{"compound": "Ta5Ge3", "space_group": "I4/mcm", "method": "DFT-r2SCAN", "average formation energy E_f for a vacancy set [eV]": 1.06}
{"compound": "ZnErCsTe₃", "space_group": "Cmcm, orthorhombic", "experimental value": "band gap 2.12 eV (approximate value)", "method": "DFT-HSE06", "remark": "4f levels left out", "computed Eg^dir [eV]": 2.11}
{"compound": "IrFeTi₂Sb₂", "space_group": "I4̄2d, tetragonal", "method": "DFT-r2SCAN", "largest atom-resolved magnetic moment [μB]": 1.86, "magnetization [T]": 0.10, "absolute spin polarisation at the Fermi level [%]": 97, "lowest energy among non-FM spin configurations, referenced to FM [meV per magnetic atom]": 10}
{"compound": "Al₈Cu₄Tb", "space_group": "I4/mmm, tetragonal", "method": "DFT-r2SCAN", "ρ [g/cm³]": 5.37, "energy above the convex hull of competing phases [meV atom⁻¹]": -8, "electronic density of states at the Fermi level N(EF) [per eV per atom]": 0.25}
{"compound": "V₉C₂N₄", "space_group": "P3̄c1, trigonal", "method": "DFT-r2SCAN", "mean atomic volume [Å³ per atom]": 9.9}
{"compound": "InMgLi₂", "space_group": "Fm3̄m, cubic", "method": "DFT-r2SCAN", "E_form [eV/atom]": -0.27}
{"compound": "V₂Hf₂C₃", "space_group": "C2/m, monoclinic", "method": "DFT-r2SCAN", "rigidity modulus [GPa]": 152, "Young's modulus [GPa]": 368}
{"compound": "Ta₃TiC₄", "space_group": "Pm3̄m, cubic", "method": "DFT-PBEsol", "bulk modulus B0 [GPa]": 328}
{"compound": "CoCrO4", "space_group": "Cmcm", "method": "DFT-HSE06", "E_form [eV/atom]": -1.49}
{"compound": "Ni3O(OH)4", "space_group": "C2/m", "method": "a learned potential, on slabs that it relaxed and DFT didn't", "Wulff-averaged surface energy from slabs optimized by a machine learning interatomic potential without DFT relaxation [J/m2]": 0.57, "relative area of the predominant {hkl} family on the equilibrium crystal shape (ECS), from MLIP-optimized slabs without DFT reoptimization [%]": 30, "flatness of the Wulff construction from slabs optimized with a machine-learned interatomic potential and not with DFT": 1.21, "equilibrium morphology elongation (slabs optimised with an ML potential, not with DFT)": 1.5, "Wulff shape sphericity (MLIP-relaxed slabs, no DFT relaxation)": 0.86}
{"compound": "ZnAlON", "space_group": "P3m1", "method": "the study of doping limits (r2SCAN, against HSE06's band edges)", "p-type pinning energy relative to the VBM [eV]": 2.37}
{"compound": "Nb3Se4", "space_group": "P63/m", "system": "(0001) surface, slab: large", "method": "BEEF-vdW, on RPBE's structures", "O adsorption energy (BEEF-vdW) [eV]": -1.83}